Compound & Symmetry & Method & Result \\
\hline
Au3 Cu2 & C2/m, #12 & DFT-r2SCAN & calculated band gap 0.00 eV \\
La3 Pt2 Sn7 & Cmmm, #65 & DFT-r2SCAN & n(La 5d) per atom summed over filled states 2.2; occupied La 5d band center relative to the Fermi level -2.46 eV; n(La 4f) per atom summed over filled states 0.2; occupied La 4f band center relative to the Fermi level -1.38 eV; n(Pt 5d) per atom summed over filled states 9.0; occupied Pt 5d band center relative to the Fermi level -3.93 eV \\
Li7 Se6 U1 & R3, #146 & r²SCAN shifted to the HSE06 gap & ordinary-ray index of refraction at a wavelength of 589 nm 2.52; refractive index for 589 nm light polarised parallel to the c-axis 2.62 \\
hollandite KRu₄O₈ & - & DFT-r2SCAN & unscreened intraband plasma energy 1.29 eV; minimum unscreened plasma energy over polarizations 0.38 eV; energy of the lowest plasmon mode 10.65 eV; opaque-surface solar absorptance α_sol 69 %; daylight transmittance of a 10 nm film 64 %; width of the hyperbolic region 0.00 eV \\
Cl7 Cs2 Rb1 Sr2 & I4/mmm, #139 & r²SCAN+rVV10 & me* (DOS) 0.45 m₀; electron effective density of states (Nc) at 300 K 7.5e+18 cm⁻³; energy of the next conduction band above the lowest one 0.62 eV; mh 6.7 m₀; effective hole mass for density of states calculations 8.4 m₀; effective DOS Nv (T = 300 K) 6.1e+20 cm⁻³ \\
Ir3 La2 Mg1 P4 & P-4m2, #115 & DFT-r2SCAN & principal component of the electric field gradient at the lanthanum site 2.85 ×10²¹ V/m²; La-site field-gradient asymmetry parameter 0.01; abs(CQ) for La 14.2 MHz; highest La NQR frequency 3.04 MHz; principal component of the electric field gradient at the magnesium site 0.14 ×10²¹ V/m²; Mg-site field-gradient asymmetry parameter 0.00 \\
PbAm2O2 & I4/mmm & DFT-r2SCAN & magnetic moment 2.36 μB per atom \\
Si1 Te4 Zn2 & P-42m, #111 & r²SCAN+rVV10 & formation energy relative to the convex hull 123 meV atom⁻¹; crystal binding energy relative to isolated atoms 2.82 eV per atom; mass per unit volume 5.10 g/cm3; formation energy E_f calculated with spin–orbit coupling (SOC) -0.210 eV per atom \\
Sr2ZnAsP & Cmc21 & r²SCAN+rVV10 & second-order elastic constant C44 26.5 GPa; second-order elastic constant C55 39.6 GPa; second-order elastic constant C66 39.9 GPa \\
Ag1 Ti1 Zn6 & P4/mmm, #123 & DFT-r2SCAN & dNN(Ti–Zn) 2.69 Å; NN Zn–Zn separation 2.69 Å; dNN(Ag–Zn) 2.70 Å \\
Cu2 O3 Sn1 & Imm2, #44 & DFT-r2SCAN & ρλ along the worst axis 154 ×10⁻¹⁶ Ω m² \\
BaThSb2 & R-3m & r²SCAN+rVV10 & average Bader charge of Ba 1.31 e; average Bader charge of Th 1.87 e; average Bader charge of Sb -1.59 e \\